Computed values

ScVO4 in P2/c, neutral V-on-Sc antisite, 48-atom cell by DFT-r2SCAN => cell spin magnetic moment 2 μB, maximum local spin moment 1.381 μB
CrGa3 intermetallic in P4_2/mnm, neutral Ga on the Cr site (Ga_Cr), 32-atom cell by SCAN+rVV10 (remark: doubtful) => cell spin magnetic moment 0.145 μB, maximum local spin moment 0.173 μB
hafnium niobium vanadium oxide HfNb2VO8 in Cmmm, Cl replacing O (Cl_O) (next to 1 Hf and 2 Nb), 1 in 16 by DFT-HSE06 => cell spin magnetic moment 5 μB, maximum local spin moment 1.972 μB
chalcopyrite copper aluminium diselenide in I-42d, Ta replacing Cu (Ta_Cu), 1 in 8 by DFT-PBEsol => cell spin magnetic moment 3.926 μB, maximum local spin moment 1.600 μB
Na2 O6 Te1 Ti1 in R-3, neutral Ti on the Te site (Ti_Te), 40-atom cell by DFT-r2SCAN (remark: doubtful) => cell spin magnetic moment 2 μB
tellurium(VI) oxide, Cl replacing O (Cl_O) in a sheet, 1 in 24 by HLE17 (remark: doubtful) => cell spin magnetic moment 0.500 μB, maximum local spin moment 0.062 μB
wurtzite aluminium nitride, Au replacing Al (Au_Al), 1 in 36 by r2SCAN+rVV10 => cell spin magnetic moment 2 μB, maximum local spin moment 0.495 μB
Al7 As1 P6 in Imm2, Si replacing Al (Si_Al) (site 1 of 4), 1 in 14 by DD-RSH-CAM (remark: doubtful) => cell spin magnetic moment 0.000 μB, maximum local spin moment 0.000 μB